First-principles data

1. Cu<sub>2</sub>ZnGeSe<sub>2</sub>S<sub>2</sub> (space group Pmn2<sub>1</sub>): an independent-particle absorption spectrum (r2SCAN, shifted to HSE06's gap) calculated height of the onset of absorption above the band gap 0.15 eV, birefringence at 589 nm 0.188, refractive index at 589 nm 3.09
2. Fe(SO4)F (space group C2/c): r2SCAN+U bulk modulus 65 GPa
3. InGaS<sub>3</sub> (space group P6<sub>1</sub>), (11-20)-oriented surface: r2SCAN+rVV10 surface energy 0.6 J/m²
4. PdCr2O6 (space group Pnnm): r2SCAN+U bulk modulus 169 GPa
5. CuZn2AlS4 (space group I-4): HSE06 calculated least direct gap 3.10 eV
6. rorisite (CaClF): r2SCAN energy of formation -3.5 eV per atom
7. Bi<sub>3</sub>SbTe<sub>6</sub> (space group R3m): derived from perturbation theory for the dielectric response (r2SCAN) largest principal refractive index 5.48, mean Born charge of Bi 6.05 e
8. Y2BC2 (space group I4/mmm): optB86b-vdW energy of formation -0.6 eV per atom
9. AgBiO<sub>3</sub> (space group R-3): r2SCAN transmittance of daylight through a film 10 nm thick 61 %, plasmonic quality −ε1/ε2 at 633 nm 0.00, reflectance at 633 nm 25 %, contrast of the reflectance between polarisations at 633 nm 4 points, mean ε2 of the transitions between bands from 800 to 2500 nm 5.4, mean absorption of a small sphere in water from 700 to 1350 nm 6.01 μm² per μm³
10. Mn<sub>2</sub>Pt<sub>9</sub>Sb (space group P4/mmm): r2SCAN net moment 0.0 μB per atom
11. Y<sub>2</sub>FeCrO<sub>6</sub> (space group P2<sub>1</sub>/c): r2SCAN+U calculated least direct gap 1.97 eV
12. Cu<sub>3</sub>PSe<sub>2</sub>S<sub>2</sub> (space group Pmn2<sub>1</sub>): DD-r2SCANH with spin-orbit coupling excess of the least direct gap over the band gap by DD-r2SCANH 0.00 eV
13. AgCuCdSiS4 (space group I-4), (001) surface: r2SCAN surface energy 0.3 J/m²
14. MgCdSi<sub>2</sub>P<sub>4</sub> (space group I-4), temperature: 300: Boltzmann equation in the hybrid HSE06 mean lattice thermal conductivity at 300 K by the Boltzmann equation in HSE06 14.18 W/(m K), lattice thermal conductivity in its worst direction at 300 K by the Boltzmann equation in HSE06 13.07 W/(m K), ratio of the best direction's lattice thermal conductivity to the worst's at 300 K by the Boltzmann equation in HSE06 1.13, mean width of the phonons, as a share of their frequency, at 300 K by the Boltzmann equation in HSE06 0.73 %, share of the lattice thermal conductivity that is tunnelling between modes at 300 K by the Boltzmann equation in HSE06 0.72 %
15. rock-salt LiF: r2SCAN0 energy of formation -3.2 eV per atom [lab value: formation enthalpy = -616 kJ/mol (298 K)]
16. AgGaTeSe (space group Cc), temperature: 600, bands: hse06, doping: 19: Boltzmann transport with scattering in proportion to the density of states (r2SCAN's bands fitted to HSE06's, with spin-orbit coupling) Seebeck coefficient with 10¹⁹ electrons per cm³ at 600 K, with scattering in proportion to the density of states -81 μV/K, Seebeck coefficient with 10¹⁹ holes per cm³ at 600 K, with scattering in proportion to the density of states 216 μV/K
17. MgHgZn2Se4 (space group I-42m), temperature: 300, mass of: Hg, mass: 112.4: Boltzmann equation in r2SCAN+rVV10, with Hg's mass set to 112.4 share of the lattice thermal conductivity that is tunnelling between modes at 300 K by the Boltzmann equation in r2SCAN, with one element's mass changed 3.92 %, share of the heat-carrying phonons' scattering that is by four-phonon collisions at 300 K by the Boltzmann equation in r2SCAN, with one element's mass changed 26.2 %, free path beyond which half of the heat is carried at 300 K by the Boltzmann equation in r2SCAN, with one element's mass changed 39.2 nm, lattice thermal conductivity along a at 300 K by the Boltzmann equation in r2SCAN, with one element's mass changed 3.22 W/(m K), lattice thermal conductivity along b at 300 K by the Boltzmann equation in r2SCAN, with one element's mass changed 3.22 W/(m K), lattice thermal conductivity along c at 300 K by the Boltzmann equation in r2SCAN, with one element's mass changed 2.47 W/(m K)
18. Mg<sub>2</sub>HgZnS<sub>4</sub> (space group I-42m), (001)-oriented surface: r2SCAN+rVV10 surface energy 0.8 J/m²
19. Ga<sub>7</sub>AlSb<sub>8</sub> (space group F-43m): strained cells' stresses (r2SCAN+rVV10) longitudinal modulus, as AMSET was given it 102 GPa
20. β-ZrSi (space group Cmcm): r2SCAN calculated band gap 0.0 eV [lab value: ZrSi (phase not stated): band gap = 0 eV (metallic, no gap)]
21. 6H-SiC: r2SCAN energy of formation -0.3 eV per atom [lab value: formation enthalpy = -65.2 kJ/mol (6H, 298 K)]
22. Na2PdO2 (space group Immm): r2SCAN calculated band gap 1.6 eV
23. ThGeS (space group I4/mmm), (001)-oriented surface: r2SCAN work function 4.0 eV
24. ilmenite-type CuVO<sub>3</sub> (space group R-3), (10-11)-oriented surface: r2SCAN surface energy 0.8 J/m²